DFT results

Within r2SCAN+rVV10, the reaction GeH3CH3(g) → GeH2CH3* + H* (dissociative adsorption) at facing atoms of two dimer rows (bare Si and bare Si) on clean Si(001)-2×1 (2.36 nm² cell) (remark: a state with two lone dangling bonds may have a lower, spin-polarized form) is found to have a length of the new Ge-Si bond in the product of 2.38 Å and a length of the new H-Si bond in the product of 1.49 Å.